DFT results

When a nanosheet of monoclinic ScBiSb2Se3Te3 (space group Pm) (1-layer) is calculated with vdW-DF-C09, the theoretical band gap E_g is 0.89 eV.